Simulation summary

Crystal, Symmetry, System, Functional, Remark, Result
"rupture of the Si–N linkage of Si(NH2)3-N(SiH3)2, a molecular model of silicon nitride, by HF together with HCl in aqueous medium", -, "microsolvated by 3 additional H2O, c(preassociated etchant) = 1 mol/L, associative path", ωB97M-V/C-PCM//B3LYP-D4, "this method missed its lab check; the change with temperature is unreliable; probably overstates the barrier, as another protonated group would leave first; ωB97M-V's Si-N barriers are far below those from measured etch rates", log10 of the Eyring rate constant per bond (s⁻¹) at 80 °C and 1 M preassociated etchant -0.8
non-crystalline In-Ga oxide of metal composition In:Ga = 1:5, -, "Ga atom (bonded to 4 O; to 5 O without the defect; 2.14 Å from the defect) at an O vacancy (charge +2; the missing O was bonded to 3 Ga; nearest metals Ga at 2.1 Å, Ga at 2.6 Å, Ga at 2.7 Å, Ga at 3.1 Å and Ga at 3.4 Å)", r²SCAN, such values missed their lab check; a learned potential made the glass; includes a lasting rearrangement of the glass, ⁷¹Ga quadrupole coupling C_Q (eQV_zz/h) -21.8 MHz; quadrupole asymmetry parameter η 0.68
clean iridium (111) surface, -, "MoCl5 adsorbed, 1.02 nm² supercell, gas pressure 10 Pa", transition-state theory on r2SCAN+rVV10, -, "lg θ_eq for molecular adsorption at 250 °C, with no reactions considered 0.0"
the gas-phase ion-pair formation e⁻ + disilazane → SiH3NH⁺ (rearranged) + SiH3⁻ + e⁻, -, -, PBE0-D3(BJ)//ωB97X-D3(BJ), not checked against measurements, thermodynamic threshold (T = 0 K) 9.01 eV
gaseous Mo(CO)6, -, name: hexacarbonylmolybdenum, ωB97M-V//ωB97X-D3(BJ), not checked against measurements, adiabatic electron affinity (AEA) 0.30 eV; vertical detachment energy of the anion 1.21 eV
polar Pca2₁ phase of HfO2 with 6.25 cat.% La and compensating vacancies on 1.56% of O sites, -, "(001) film, -3% biaxial strain, Hf30La2O63 SQS cell, single domain, axis 1 = long axis, axis 3 ∥ P (fluorite reference)", LDA, not checked against measurements, elastic tensor component C11 441 GPa; elastic tensor component C22 363 GPa; elastic tensor component C33 411 GPa; elastic tensor component C23 165 GPa; elastic tensor component C13 168 GPa; elastic tensor component C12 198 GPa
a-TiO2 (4.1 OH/nm²), -, "reaction C4H9S* → C4H8 + S* + H* at a full inhibitor layer of butanethiol (bound by BuSH + OH* → C4H9S* + H2O; 2.7 per nm²), lateral cell area: 1.46 nm²", r2SCAN+rVV10, this method missed its lab check on layers' densities and losses; one patch of a glass that a learned potential made, E_a 2.14 eV
one Mn atom on unsupported 1T-PtSe2 monolayer with one missing Pt atom, -, -, r2SCAN+rVV10, this method missed its lab check; may not be converged; the atom pulls one of the sheet's from its place; a much deeper state that heals the lattice may be missing, "E_bind at the most favourable binding site, free-atom reference, positive when bound 7.56 eV; formation energy at the most stable site, referenced to bulk Mn -4.10 eV; energy of the lowest-energy site referenced to the adatom on the pristine sheet -5.49 eV"
the reaction SiN(CH3)2* + H* → HN(CH3)2* + Si* on Ru/Si-terminated CsCl-type RuSi(110), -, -, r2SCAN+rVV10//rev-vdW-DF2, not checked against measurements, Δ_rE for separately adsorbed species 0.61 eV
clean Al(110) surface after uptake of 4.4 S atoms/nm², -, "reaction S(g) → S(surface), lateral cell area of 0.90 nm²", RPBE//r2SCAN+rVV10, "r2SCAN+rVV10 missed its lab check; a rebuilt layer, which a real surface needn't reach", mean energy of reaction for building up this coverage from zero -4.53 eV
"monoclinic Hf0.5Zr0.5O2 (P21/c) alloyed with In and Nb at 12.5% and 12.5% of the metal sites, respectively", -, "zero stress, one Hf12Zr12In4Nb4O64 special quasirandom structure (SQS)", r2SCAN+rVV10, -, ECN of In 6.5; mean bond length at In sites 2.184 Å; ECN of Hf 6.7; mean bond length at Hf sites 2.128 Å; ECN of Zr 6.7; mean bond length at Zr sites 2.136 Å
H atom loss from gaseous AlH3(CO) to form AlH2(CO), -, -, PBE0-D3(BJ)//ωB97X-D3(BJ), not checked against measurements, dissociation energy at 0 K 2.92 eV
bare monoclinic HfO2(-111), -, -, HSE06 ΔSCF on r2SCAN+rVV10 geometries, "its lab check passed, but had no case like this", vacuum-referenced O 1s XPS binding energy of the interior component at a depth of roughly 4 Å (calibrated to a single measured peak) 535.48 eV
O vacancy near the a-Al2O3/ZnO(11-20) interface, -, "5.3 Å into the amorphous Al2O3 from interface 1, total charge +1, reaction: H in the O vacancy → the vacancy + H on a nearby anion", HSE06 + transition-state theory with a kT/h prefactor, one path at one site in one model; the products have a lower arrangement; not checked against measurements, decadic logarithm of the ZPVE-corrected rate constant of the reverse reaction in s⁻¹ at 125 °C -1.2; decadic logarithm of the ZPVE-corrected rate constant of the reverse reaction in s⁻¹ at 400 °C 4.8
outward migration of atomic nitrogen at the aluminum-terminated (110) surface of Al3Ta, -, "absorbed N (up to 2.15 Å deep) to adsorbed, each in its lowest-energy site, 1.4 atoms/nm²", RPBE + harmonic transition-state theory on rescaled rev-vdW-DF2 geometries and vibrations, not checked against measurements; a lower route may have been missed, log₁₀ rate constant (s⁻¹) at 200 °C 4.5; log₁₀ rate constant (s⁻¹) at 300 °C 5.9; log₁₀ rate constant (s⁻¹) at 400 °C 6.9
non-crystalline SiO2 with 1 mol of OH per 6 mol of Si (simulation cell Si36O75H6), -, "reaction Si-O + HCl → Si-Cl + H-O of one molecule with one Si-O bond, for one 1.64 Å Si–O bond chosen for its low-energy transition state, attacked Si coordinated by 4 O, leaving O by 2 Si, Si–O–Si angle 125°", rev-vdW-DF2 on r2SCAN+rVV10 geometries, "barely checked against measurements; the glass is a bond-switching model; probably about 0.2 eV too low, to judge by coupled cluster on molecules; the highest of 2 saddles; a higher saddle may lie on the way", TS energy (relative to the isolated molecule and bare glass) 0.59 eV; transition-state energy above the molecule's lowest state beside the bond 1.05 eV
"a-SiOCN (11 at.% H, Si40O40N18C10H14 supercell)", -, "reaction Si-N + H2 → Si-H + H-N of one molecule with one Si-N bond, at one 1.71 Å bond picked as typical, with the attacked Si bonded to 1 O and 3 N, and the leaving N to 3 Si at angles of 117° and 135° to the bond, in the product", r2SCAN+rVV10, the glass is a bond-switching model; the attacked bond doesn't fully break, QTAIM charge of the attacked Si center 3.07 e; AIM charge on the departing nitrogen atom -2.06 e; net Bader charge on the reacting molecule's attacking H -0.71 e; net Bader charge on the transferring H 0.46 e
bare Mo(110), -, "reaction ZnEt2 → ZnEt* + Et* (ZnEt2 = diethylzinc), 1.12 nm² cell", optB88-vdW//r2SCAN+rVV10, not checked against measurements, ΔE_rxn (separated reactants → adsorbed products) -2.35 eV
rutile TiO2 supercell (8 formula units) containing 1 oxygen vacancy and 2 Y substituting for Ti, -, "lowest-energy configuration found, (110) film coherently strained to MoO2, space group P1", HSE06 on r2SCAN+rVV10 geometries, not checked against measurements; the rutile cell is partly reconstructed; functionals give different space groups; for one orientation of the dopants, calculated band gap 4.22 eV
model 2 of the SiO2/Si(001) interface, -, O atom (bonded to 1 H at 0.96 Å and 1 Si at 1.61 Å with an angle of 124°; 3.3 Å into the amorphous SiO2 from the interface) in a stack, r2SCAN ΔSCF on HSE06 geometries, atoms' shifts narrowly missed their lab check; one small model of the interface, O 1s binding energy shift relative to the average inside the amorphous SiO2 -0.12 eV
the Σ17 (223)[1-10] symmetric tilt grain boundary in rock-salt TiC, -, -, RPBE, not checked against measurements; a lower structure may exist, GBE (grain boundary energy) 1.706 J/m2
polar orthorhombic (Pca21) HfO2 with Si on 3.12% of the cation sites, -, "stress-free, one quasi-random Hf31SiO64 cell, uniform polarization reversal with the polar and spacer layers swapping roles", LDA, not checked against measurements; another path to the same state is lower, polarization switching barrier 102.5 meV per formula unit
sinoite (Si2N2O), -, "silicon vacancy, charge -1, spin 1/2, about C1 symmetry, nucleus: Si with 1 O at 1.63 Å and 3 N at 1.71 to 1.74 Å, 1.71 Å from the atom with the most spin, the lower in isotropic coupling's size of 2 such", PBEsol on HSE06 geometries, this charge is never the stable one, site spin magnetisation (Voronoi-cell integration) 0.008 electrons
wurtzite AlN, P63mc, "interstitial N, charge -2, spin 1/2, about Cs symmetry, nucleus: Al with 4 N at 1.75 to 1.92 Å, 1.75 Å from the atom with the most spin", HSE, this charge is never the stable one; the isotropic part lacks core polarization, a_iso(²⁷Al) -17.1 MHz; ²⁷Al anisotropic hyperfine constant b (A∥ = a + 2b) 2.52 MHz